InGaAlP3 (Cm), -4.5% uniaxial strain along [010]
functional: SevenNet-0 (machine-learned potential)
volume: 22.1 Å³ per atom

NbWMo (P3m1)
functional: PET-OMat-S (machine-learned potential)
volume: 16.6 Å³ per atom